Formula  Method  Remark  Cahill-Pohl lower limit to the thermal conductivity at 300 K [W/mK]  High-temperature amorphous limit of thermal conductivity (Cahill–Pohl) [W/mK]  Longitudinal acoustic velocity [km s⁻¹]  Shear wave speed [km s⁻¹]
amorphous Si0.58Sr0.35Ba0.07O1.58  r²SCAN+rVV10  a learned potential made the glass  0.79  0.86  4.57  2.49
amorphous Zn62In38 oxide  r²SCAN+rVV10  a learned potential made the glass  0.90  1.0  4.93  2.43